First-principles data

Crystal & Symmetry & System & Method & Remark & Result \\
\hline
slab model of the orthorhombic Pca21 HfO2 (111) surface (free-standing, 8 cation layers) & - & polar direction c, at the film's own equilibrium in-plane lattice, areas of the bulk-truncated cell, no surface passivation & r2SCAN+rVV10 & this method missed its lab check & cation interlayer relaxation Δd_1,2 vs. bulk (counted from the P+ surface) 0.8 %; cation interlayer relaxation Δd_2,3 vs. bulk (counted from the P+ surface) 1.2 %; cation interlayer relaxation Δd_3,4 vs. bulk (counted from the P+ surface) 1.3 %; cation interlayer relaxation Δd_4,5 vs. bulk (counted from the P+ surface) 1.3 %; cation interlayer relaxation Δd_5,6 vs. bulk (counted from the P+ surface) 1.2 %; cation interlayer relaxation Δd_6,7 vs. bulk (counted from the P+ surface) 1.3 % \\
PH3 adsorbate on Ni-terminated δ-Ni2Si(100) (lattice axes b < a < c) & - & - & r2SCAN+rVV10//rev-vdW-DF2 & the same calculation in rev-vdW-DF2 missed its lab check & chemisorption or physisorption energy (negative if bound) -1.71 eV \\
surface reaction CH3C(CH2)NC(CH3)NC(CH2)CH2(ads) + O(ads) → CH3C(CH)NC(CH3)NC(CH2)CH2(ads) + OH(ads) on Cu(111) & - & - & harmonic transition-state theory on r2SCAN+rVV10//rev-vdW-DF2 & the same calculation in rev-vdW-DF2 missed its lab check on barriers & log10 k_fwd (s⁻¹ per site, unit coverages) at 200 °C 5.7; log10 k_fwd (s⁻¹ per site, unit coverages) at 300 °C 6.9; log10 k_fwd (s⁻¹ per site, unit coverages) at 400 °C 7.8; log10 of the site-normalized backward rate constant in s⁻¹ at unit coverages, 300 °C 4.8 \\
AlN(0001) slab in which three of every four top aluminum atoms carry NH2 and the fourth carries NH3 & - & reaction Mo(cht)(CO)3 → Mo(cht)(CO)2* + CO (Mo(cht)(CO)3 = tricarbonyl(cycloheptatriene)molybdenum), cell footprint 1.00 nm² & optB88-vdW//r2SCAN+rVV10 & not checked against measurements; the polar slab has an unscreened field & reaction energy to the adsorbed products, relative to the separated reactants 0.45 eV; reaction energy to the fully separated products, referenced to the separated reactants 0.72 eV; energy of desorption of the volatile product 0.27 eV \\
c-boron nitride & - & Li interstitial, using elemental reference phases for the atomic chemical potentials & HSE06 & a lower state may be missing; not checked against measurements & formation energy for E_F in the middle of the band gap 4.53 eV; most stable charge state with the Fermi level at midgap 1 e; formation energy at the VBM for charge state +1 1.64 eV \\
F atom adsorbed on the clean Mo(110) surface & - & θ = 0.89 nm⁻² & rev-vdW-DF2 & - & shortest F_ads–Mo_surf bond distance 2.14 angstrom \\
organosilicate glass (SiCOH) with one methyl group to each Si (modelled as Si22C22O33H66) & - & one Xe atom, at one cell's lowest site, centred 1.97 Å from the nearest atom of the undisturbed glass, closest contact Xe to H 3.03 Å, at rest & r2SCAN+rVV10 & the glass is a bond-switching model & q_Bader(Xe) 0.03 e; displacement of the most displaced atom of the amorphous host 2.29 angstrom; E_strain (glass) 0.09 eV \\
otherwise H-covered Si(110) & - & reaction Ge2H6(g) → GeH3* + GeH3* (dissociative adsorption) at two top atoms that surface each other across a trough (bare Si and bare Si), 1.25 nm² cell & r2SCAN+rVV10 & - & zero-point energy correction to the adsorption energy before reaction 0.01 eV; difference in zero-point energy between the product and the separated reactants (product minus reactants) 0.06 eV \\
bare Mo(110) versus amorphous Si3N4 with 4.3 NH2 and 4.3 NH per nm² & - & initial uptake of MoCl5 after the inhibitor aniline (100 Pa; a full layer wherever it stays), gas-phase precursor at a pressure of 10 Pa & transition-state theory on optB88-vdW//r2SCAN+rVV10 (no better than guessing on published processes) & r2SCAN+rVV10 missed its lab check on sticking probabilities; first steps on ideal surfaces, not a film's selectivity; one patch of a glass that a learned potential made; the slab has a lower form; this approach missed its lab check on selectivity; uptake on Si3N4 may be too high & orders of magnitude by which uptake on Mo(110) is faster than on Si3N4 at 250 °C 0.0; orders of magnitude by which uptake on Mo(110) is faster than on Si3N4 at 550 °C -1.6 \\
amorphous InZnO_x (In/Zn = 1/1) & - & In atom (bonded to 6 O; 3.94 Å from the defect) at an O vacancy (charge 0; the missing O was bonded to 3 In and 1 Zn; nearest metals Zn at 1.9 Å, In at 2.1 Å, In at 2.2 Å, In at 2.7 Å and Zn at 3.3 Å) & HSE06 on r2SCAN geometries & such values missed their lab check, which had only other elements; a learned potential made the glass; the structure isn't a minimum in HSE06; it may ionize in a larger cell & ¹¹⁵In quadrupolar coupling constant C_Q -184 MHz \\
Ni_3/1T-SnS2 (monolayer) & - & lowest-energy isomer located, incl. any surface reaction & rev-vdW-DF2 & the same calculation in r2SCAN+rVV10 missed its lab check; an atom lies within the surface; it reacts with the surface, and a lower structure may well be missing & energy gain per atom on clustering of isolated adatoms (positive if clustering is favorable) 0.00 eV; formation energy per atom with respect to bulk metal 0.23 eV \\
AlMe3 adsorbed on GaN(10-10), with one NH2 on each top Ga and one H on each top N & - & molecularly adsorbed at 1.01 per nm² & r2SCAN+rVV10 & - & deformation energy of the substrate 0.42 eV; adsorbate contribution to the deformation energy 0.45 eV; interaction term of the adsorption energy, with adsorbate and surface in their deformed geometries -2.45 eV; E_ads,nl (nonlocal dispersion part of the adsorption energy) -0.38 eV \\
Al(CH3)2Cl adsorbed on Al/Co-terminated CoAl(110) precovered with 1.9 (EtCp) per nm² & - & 1.6 nm² cell & rev-vdW-DF2 & the program warned about an electronic state; it may split as it lands & sum of net atomic Bader charges over the adsorbate -0.09 e; work function shift upon adsorption 0.26 eV; wavenumber of the stiffest harmonic adsorbate mode 2992 cm-1 \\
vapor-phase ligand metathesis of MoOF4 with Al(CH3)3 giving MoO(CH3)F3 and Al(CH3)2F & - & - & r2SCAN-D4//ωB97X-D3(BJ) & not checked against measurements & enthalpy of the singlet transition state for step 2 of 2 relative to the separated reactants at 298 K -55.8 kJ/mol \\
a free-standing (100) film of 8 cation layers cut from rock salt (Fm-3m) MgO & - & 2×2 cell, with 1 × (O replaced by 2 Cl) on each face per 35 Å² cell & r2SCAN+rVV10 & not checked against measurements & tensile surface stress along the 5.92 Å in-plane lattice vector (compression negative) 1.07 N/m; τ_⊥ (surface stress normal to the 5.92 Å cell edge, tension positive) 1.07 N/m; magnitude of the surface stress f_xy (x along the 5.92 Å cell edge) 0.00 N/m \\
the gas-phase reaction Ru(tmm)(CO)3 → Ru(CO)3 + tmm & - & tmm: trimethylenemethane & rev-vdW-DF2//PBE0-D3(BJ) & not checked against measurements; a species has a lower, rearranged form & ΔH_298K of reaction 428.9 kJ/mol \\
glassy In2O3 & - & O atom (bonded to 4 In at 2.12 to 2.22 Å), defect-free, melt-quenched sample 2 & r2SCAN & such values missed their lab check; a learned potential made the glass & ¹⁷O quadrupole coupling constant (C_Q) -2.11 MHz; EFG asymmetry parameter η 0.34 \\
Zr (zirconium) & P6_3/mmc, No. 194 & Ni substitutional & RPBE on r2SCAN geometries & not checked against measurements & heat of solution of Ni from bulk nickel 0.47 eV \\
elementary step AlH3* → AlH2* + H* at the Al/Rh-terminated (110) surface of RhAl & - & - & optB88-vdW//rev-vdW-DF2 & the same calculation in rev-vdW-DF2 missed its lab check & forward activation barrier from the adsorbed reactant 0.04 eV; energy of the activated complex relative to the reactant in the gas phase -3.00 eV \\
gas-phase ion-pair formation e⁻ + SiCpCl2 → SiCl2⁻ + Cp⁺ + e⁻ & - & - & ωB97M-V//ωB97X-D3(BJ) & not checked against measurements & minimum energy thermochemically required for the reaction at 0 K 8.35 eV \\
gaseous CuCp(OH) & - & name: (cyclopentadienyl)(hydroxo)copper & binary-encounter-Bethe (BEB) theory on Hartree-Fock orbitals with an ωB97M-V threshold & not checked against measurements; Hartree-Fock's electronic state may differ from DFT's & total electron ionization (EI) cross-section maximum 14.4 Å²; electron energy E_max at peak ionization cross section 84 eV \\
gas-phase reaction Pb(OMe)4 → Pb(OMe)3 + OMe & - & - & ωB97M-V//PBE0-D3(BJ) & not checked against measurements & bond strength as the dissociation enthalpy at T = 298 K 171.1 kJ/mol; Δ_rG (298 K, 1 bar) 120 kJ/mol; Δ_rG (500 K, 1 bar) 83 kJ/mol; Δ_rG (700 K, 1 bar) 46 kJ/mol \\
Ni3C (nickel carbide) & R-3c, No. 167 & geometry optimized at the r²SCAN level & HSE06 + Boltzmann transport with a constant mean free path & not checked against measurements & three-axis average of the transverse orbital MR at a field-mean free path product of 100 T nm 1.8 %; three-axis average of the transverse orbital MR at a field-mean free path product of 1000 T nm 44 %; longitudinal orbital MR (three-axis average, field × mean free path = 100 T nm) 0.86 %; longitudinal orbital MR (three-axis average, field × mean free path = 1000 T nm) 16 % \\
low-density amorphous structure of InGaZnO4 at 5.53 grams per cubic centimetre & - & Ga atom (neighbours O at 1.80, 1.91, 1.94 and 1.95 Å; nearest metal Zn at 2.79 Å; 2.25 Å from the defect) at an O vacancy holding two H (charge +1; as two H on metals; the missing O was bonded to 2 In, 1 Ga and 1 Zn; nearest metals Ga at 1.7 Å, Zn at 2.0 Å, In at 2.6 Å, In at 2.9 Å and Ga at 3.1 Å) & r2SCAN & a learned potential made the glass; the structure isn't a minimum in HSE06; this form is never the stable one in HSE06 & s-like net spin within the atom's PAW radius -0.004 electrons; atomic p spin population (PAW sphere) 0.002 electrons; spin-up minus spin-down d occupation in the atom's PAW sphere 0.009 electrons \\